Calculated properties

r²SCAN gives a (101̄1) slab of Sn₂InCuCo₂Ta₂Hf (space group P3m1) (spin polarization neglected) (remark: may be polar) a γ_surf of 2.03 J m⁻².

r2SCAN+rVV10 predicts that the (111) surface of OsSiTe (space group Pmn21) (remark: may be polar) has a γ_surf of 1.33 J m⁻².

r²SCAN predicts that a (112̄3) slab of RuW₃Hf₂ (space group R3̄m) has a γ_surf of 3.02 J m⁻².

r2SCAN+rVV10 gives a (110) slab of Sn₅MnO₁₂ (space group Pmmm) (remark: may be polar) a γ_surf of 1.73 J m⁻².

r²SCAN predicts that a (310) slab of AgNa₂Sb (space group Cmcm) has a γ_surf of 0.48 J m⁻².

r²SCAN gives the (110) surface of Sr2Sc5O9 (space group C2/m) a γ_surf of 1.32 J m⁻².

r2SCAN+rVV10 gives a (111̄) slab of AuCs₂H₂ (space group P2₁/m) (remark: perhaps lowered by a distortion) a γ_surf of 0.22 J m⁻².

r²SCAN gives a (001) slab of AlGa₄ZnIr₆ (space group P4mm) a γ_surf of 1.66 J m⁻².

r2SCAN+U gives a (101) slab of CuBO₂ (space group I4̄2d) a γ_surf of 0.74 J m⁻².

r²SCAN predicts that a (211) slab of AlLaCaSiO₆ (space group F4̄3m) (remark: may be polar) has a γ_surf of 2.48 J m⁻².

r²SCAN predicts that a (101̄1) slab of Rh₂MgGe₂ (space group P3̄m1) has a γ_surf of 1.05 J m⁻².

r2SCAN+rVV10 predicts that the (041) surface of CuI (space group Cmcm) has a γ_surf of 0.15 J m⁻².

r²SCAN predicts that a (113) slab of Ru₂SmSi₂ (space group Pnma) has a γ_surf of 1.78 J m⁻².

r²SCAN gives a (101̄2) slab of Mo₃Y₂N₆ (space group P6₃/mcm) a γ_surf of 1.82 J m⁻².

r2SCAN+rVV10 predicts that the (103) surface of TiZnSb2 (space group I-42d) (remark: perhaps lowered by a distortion) has a γ_surf of 0.25 J m⁻².

r2SCAN+rVV10 gives a (001) slab of TaKN₂ (space group P4/nmm) a γ_surf of 0.34 J m⁻².

r2SCAN+rVV10 gives the (10-14) surface of NaLu2CuSe4 (space group R3m) a γ_surf of 0.65 J m⁻².

r²SCAN predicts that a (100) slab of Zr₈N₅ (space group P4̄m2) has a γ_surf of 1.66 J m⁻².

r2SCAN+rVV10 gives the (11-20) surface of InSbSe (space group P3m1) a γ_surf of 0.76 J m⁻².

r²SCAN gives the (111) surface of LaIr2InN (space group Cmcm) a γ_surf of 1.11 J m⁻².

r²SCAN predicts that a (103) slab of GaZn₂PN₄ (space group I4̄) (remark: may be polar) has a γ_surf of 2.41 J m⁻².

r2SCAN+rVV10 predicts that the (10-13) surface of Mg2SnTe3 (space group P63/mmc) has a γ_surf of 0.46 J m⁻².

r²SCAN gives the (100) surface of Tm3Pt3Ga8 (space group Immm) a γ_surf of 1.33 J m⁻².

r²SCAN predicts that the (01-12) surface of Zr2WRe3 (space group R-3) has a γ_surf of 3.04 J m⁻².

r²SCAN predicts that the (111) surface of CaB6 (space group Pm-3m) has a γ_surf of 2.09 J m⁻².

r²SCAN predicts that a (101̄0) slab of CuNi₂Mg₃La₃ (space group P6̄2m) (spin polarization neglected) has a γ_surf of 0.94 J m⁻².

r2SCAN+rVV10 gives the (010) surface of LiGdHg6Cd4Te4Se8 (space group P1) a γ_surf of 0.30 J m⁻².

r²SCAN gives the (110) surface of Mg15AlSi15BAs24P8 (space group P1) (remark: may be polar) a γ_surf of 0.76 J m⁻².

r²SCAN gives a (111) slab of Al₂TiGe (space group P4₂/mmc) a γ_surf of 1.23 J m⁻².

r²SCAN gives the (101) surface of TcZn3In8Sn4P16 (space group P-4m2) a γ_surf of 0.74 J m⁻².

r²SCAN predicts that the (101) surface of Pt5Si3 (space group Pbam) has a γ_surf of 1.17 J m⁻².

r2SCAN+rVV10 predicts that a (112̄0) slab of ScSbSe₃ (space group R3m) has a γ_surf of 0.72 J m⁻².